Within GFN1-xTB (tight binding), MoW₃S₄Se₄ in P3m1, #156 (remark: doubtful) is found to have a hole effective mass (harmonic mean over directions) of 0.801 m_0. In the lab, unstrained Al2O3 (corundum, R-3c) shows a static permittivity of 10 (microwave ceramic). Within PBEsol, Al₂O₃ (alumina) in R-3, #148 (-1% axial strain in the [0001] direction) is found to have a static relative permittivity of 9.3.